CuGaI3Br (#1), at 300 K
functional: r2SCAN+rVV10
lattice thermal conductivity κL of an individual 100 nm crystallite along the a axis: 0.57 W/mK
lattice thermal conductivity along the b axis within a single 100 nm grain: 0.50 W/mK
lattice thermal conductivity κL of an individual 100 nm crystallite along the c axis: 0.80 W/mK

Mo2TeSe3 (#187), at 300 K
functional: r2SCAN+rVV10
lattice thermal conductivity κL of an individual 100 nm crystallite along the a axis: 18 W/mK
lattice thermal conductivity along the b axis within a single 100 nm grain: 18 W/mK
lattice thermal conductivity κL of an individual 100 nm crystallite along the c axis: 0.39 W/mK

BaPdO2 (Cmcm), at 300 K
functional: r2SCAN meta-GGA
lattice thermal conductivity κL of an individual 100 nm crystallite along the a axis: 2.7 W/mK
lattice thermal conductivity along the b axis within a single 100 nm grain: 3.2 W/mK
lattice thermal conductivity κL of an individual 100 nm crystallite along the c axis: 8.7 W/mK

YbBO3 (R-3c), at 300 K
functional: r2SCAN meta-GGA
lattice thermal conductivity κL of an individual 100 nm crystallite along the a axis: 3.9 W/mK
lattice thermal conductivity along the b axis within a single 100 nm grain: 3.9 W/mK
lattice thermal conductivity κL of an individual 100 nm crystallite along the c axis: 4.0 W/mK